Calculated properties

Q: What does DFT-PBEsol give for trigonal Na3CrI6 in P-31c?
A: The G_Hill is 4.73 GPa, the E_VRH is 12.74 GPa, the elastic tensor component C11 is 20.34 GPa, the elastic tensor component C12 is 13.07 GPa, the elastic tensor component C13 is 9.83 GPa and the elastic tensor component C33 is 19.48 GPa.

Q: What does MS-PBEl give for tetragonal Zr3HfCN3 in P4/mmm?
A: The formation energy from the elements is -1.54 eV/atom.

Task: estimate the PET-OMat-S (machine-learned potential) result for rhombohedral ordered In0.4Al0.6As0.2Sb0.8 in R3m.
Answer: V/N 31.3 Å^3/atom

Q: What does DFT-PBEsol give for orthorhombic Sc3Pt2Ga in Immm?
A: The D(E) averaged from about 0.2 eV below to about 0.2 eV above EF is 0.545 states/eV per atom.

Task: estimate the HSE03 result for tetragonal La2Hf2O5Se2 in I4/mmm.
Answer: theoretical bandgap energy 2.59 eV

Task: estimate the PBEsol+SOC result for Heusler CrNi2Al.
Answer: D(E) averaged from about 0.2 eV below to about 0.2 eV above EF 0.886 states/eV per atom, largest local magnetic moment (spin contribution) 2.527 μB and largest single-atom μ_orb (magnitude) 0.018 μB

Task: estimate the DFT-r2SCAN result for V5Ni in P63/mmc.
Answer: D(E) averaged from about 0.4 eV below to about 0.4 eV above EF 1.130 states/eV per atom

Task: estimate the DFT-PBEsol result for monoclinic Au6Sn5 in C2/c.
Answer: D(E) averaged from about 0.4 eV below to about 0.4 eV above EF 0.373 states/eV per atom

Q: What does DFT-r2SCAN give for trigonal GaAl2Sb3 in P3m1 (P3m1 site ordering, fraction of unlike pairs = 17%)?
A: The V/N is 29.3 Å^3/atom.

Q: What does DFT-HSE06 give for monoclinic AuSn4P2 in C2/m?
A: The theoretical bandgap energy is 0.00 eV.

Task: estimate the r2SCAN+D3(BJ) result for trigonal Ti2VS2Se4 in P3m1.
Answer: formation energy from the elements -1.09 eV/atom

Q: What does DFT-r2SCAN give for B5AlN4As2 in R3?
A: The formation energy from the elements is -0.47 eV/atom.